First-principles data

formula, symmetry, method, remark, transverse speed of sound in a polycrystal [km/s], elastic Debye temperature [K]
Cr2Co5Ni, "I4/mmm, #139", MEAM (force field), -, 2.973, 445.5
Ca3MnGa3Ge2, "P-62m, #189", DFT (PBEsol), -, 3.046, 370.6
ordered Cs0.5Rb0.5LiMoO4, "P3, #143", DFT (PBEsol), -, 1.700, 214.0
ordered Mg0.5Cd1.5Cu3Si, "P3m1, #156", MACE-MPA-0 (machine-learned potential), -, 2.457, 332.4
MnCuGa, P-62m, DFT (PBEsol), -, 2.924, 415.4
CdInGaGeN4, I-4, MACE-MPA-0+D3(BJ) (machine-learned potential), -, 3.098, 435.4
ordered AlP0.5As0.5, "I-42d, #122", DFT (PBEsol), -, 3.721, 442.8
ordered AlP0.5As0.25Sb0.25, "P3m1, #156", DFT (PBEsol), -, 3.351, 390.7
ordered ZnGeSb1.5As0.5, "C2, #5", DFT (PBEsol), -, 2.297, 255.1
Ti4W4Co4Ni3Pt, Immm, MACE-MPA-0 (machine-learned potential), -, 2.538, 356.1
Co3Ga2, P4/mmm, r2SCAN meta-GGA, doubtful, 3.091, 453.8
PdFe3CuNi2, "P1, #1", MACE-MPA-0 (machine-learned potential), -, 2.640, 381.9
ordered Mg0.5Cd0.25Hg0.25Se0.25Te0.75, "Pm, #6", PET-MAD-S 1.6 (machine-learned potential), -, 1.559, 163.2
CsKPdH6, "F-43m, #216", DFT (PBEsol), -, 1.349, 173.9
Mg6SeS2Te3, "P31m, #157", PET-MAD-S 1.6 (machine-learned potential), -, 2.272, 248.4
Fe2Al3, "I4/mmm, #139", DFT (PBEsol), -, 4.466, 642.3